DFT results

According to r2SCAN+rVV10//rev-vdW-DF2, the reaction Ti(CH3)2(NH3)Cp2* → Ti(CH3)(NH3)Cp2* + CH3* on N/Ti-terminated TiN(100) (remark: the same calculation in rev-vdW-DF2 missed its lab check) has an activation energy from the adsorbed reactant of 0.45 eV. At the optB88-vdW//rev-vdW-DF2 level, the reaction HCOOH* → HCO* + OH* on Ru(0001) precovered with 3.1 Me-amd per nm² (1.59 nm² cell, Me-amd: N,N'-dimethylacetamidinate) (remark: the same calculation in rev-vdW-DF2 missed its lab check on clean surfaces' barriers) shows an activation energy from the adsorbed reactant of 0.53 eV. According to optB88-vdW//rev-vdW-DF2, the reaction Zr(CH3NCH2)(N(CH3)2)* → Zr(N(CH3)2)* + CH3NCH2* on Al-terminated D023-ZrAl3(110) (remark: the same calculation in rev-vdW-DF2 missed its lab check) has an activation energy from the adsorbed reactant of 1.38 eV. According to r2SCAN+rVV10//rev-vdW-DF2, the dissociation of adsorbed CH₃CH₂OH into adsorbed CH₃CH₂O and H on CH₂CHCHCH₂-precovered Mo(110) (1.8 CH₂CHCHCH₂ per nm²) (1.12 nm² surface supercell) (remark: the same calculation in rev-vdW-DF2 missed its lab check on clean surfaces' barriers; the layer has a lower arrangement that the search missed) has an activation energy from the adsorbed reactant of 0.25 eV, a reverse activation barrier from the separately adsorbed products of 2.15 eV and a transition-state destabilisation relative to the clean surface, both energies referenced to the gas (positive = less stable) of 0.12 eV.